Computed values

According to PBEsol, FeNi5 in P4/mmm, No. 123 has a bulk modulus B0 of 220 GPa. According to PET-OMat-S (machine-learned potential), Y2Ni3 in Cmce, No. 64 has a bulk modulus B0 of 98 GPa. According to PBEsol, BaSrSi4 in P2/m, No. 10 has a bulk modulus B0 of 58 GPa. According to PET-OMat-S (machine-learned potential), NiCuZnAl in F-43m, No. 216 has a bulk modulus B0 of 135 GPa. According to PBEsol, PbSn3Te4 in Cmmm has a bulk modulus B0 of 46 GPa. According to HSE06, SnGe2SiSe4S4 in P2 has a bulk modulus B0 of 19 GPa. At the PBEsol level, Ti3VC2Sb2 in P3m1, No. 156 shows a bulk modulus B0 of 157 GPa. According to Stillinger-Weber (force field), ZnCd5Se3Te2S in Pm, No. 6 has a bulk modulus B0 of 53 GPa. At the PBEsol level, Na2CdCl4 in Cmmm shows a bulk modulus B0 of 18 GPa. At the PBEsol level, Zr2Nb2C3 in R-3m, No. 166 shows a bulk modulus B0 of 204 GPa. According to PET-MAD-S 1.6 (machine-learned potential), V3Cu in Cmmm has a bulk modulus B0 of 157 GPa. At the PET-MAD-S 1.6 (machine-learned potential) level, Mg6SeS2Te3 in P31m, No. 157 shows a bulk modulus B0 of 43 GPa.